DFT results

At the r²SCAN on HSE06 geometries level, Ti in an interstitial position in diamond cubic silicon (charge +1, spin 3/2, about Td symmetry, nucleus: Si with 4 Si at 2.35 to 2.36 Å, 4.53 Å from the atom with the most spin, mean of 12 alike) (remark: the isotropic part lacks core polarization) shows a ²⁹Si isotropic hf coupling (A_xx + A_yy + A_zz)/3 of -2.70 MHz and an axial component b of the ²⁹Si hyperfine tensor (A∥ = a + 2b) of -0.11 MHz.
According to DFT-HSE06, a C–C defect pair (C_Si–C_Si) in α-quartz silica [P3₂21] (charge +1, spin 1/2, about C1 symmetry, nucleus: Si with 4 O at 1.61 Å, 4.11 Å from the atom with the most spin) (remark: the isotropic part lacks core polarization) has a ²⁹Si isotropic hf coupling (A_xx + A_yy + A_zz)/3 of -1.90 MHz and an axial component b of the ²⁹Si hyperfine tensor (A∥ = a + 2b) of -0.46 MHz.
At the DFT-HSE06 level, a F–vacancy defect pair (F_C–V_Si) in 4H-silicon carbide (4H polytype, charge +2, spin 3/2, on the hexagonal site of Si and the quasi-cubic site of C, about Cs symmetry, nucleus: Si with 4 C at 1.85 to 1.90 Å, 1.85 Å from the atom with the most spin, mean of 2 alike, the higher in isotropic coupling's size of 2 such) (remark: a state with opposed spins is lower; not HSE06's ground state; the isotropic part lacks core polarization) shows a ²⁹Si isotropic hf coupling (A_xx + A_yy + A_zz)/3 of 11.1 MHz and an axial component b of the ²⁹Si hyperfine tensor (A∥ = a + 2b) of -0.14 MHz.
At the PBEsol on HSE06 geometries level, C on Si's site in β-Si3N4 [P63/m] (charge -3, spin 1/2, about C1 symmetry, nucleus: Si with 4 N at 1.73 to 1.77 Å, 3.03 Å from the atom with the most spin) (remark: this charge is never the stable one; the isotropic part lacks core polarization) shows a ²⁹Si isotropic hf coupling (A_xx + A_yy + A_zz)/3 of -25.0 MHz and an axial component b of the ²⁹Si hyperfine tensor (A∥ = a + 2b) of -3.02 MHz.